First-principles data

MoRe2S4SeTe (space group Cm) was studied in r2SCAN+D3(BJ) (remark: doubtful: the gap is so narrow that the bands may be inverted), where its harmonic average of the effective mass of holes over crystal directions equals 0.928 m_0.